At the TASK level, a near-interface V_O–Cl defect in the a-SiO$_2$/β-Ga$_2$O$_3$(-201) stack (at a depth of 1.0 Å inside the β-Ga$_2$O$_3$, measured from interface 1) (remark: one site in one model; one charge is only metastable; the same calculation in HSE06 missed its lab check) shows a transition level above valence band of β-Ga2O3 (0/-1) of 4.23 eV.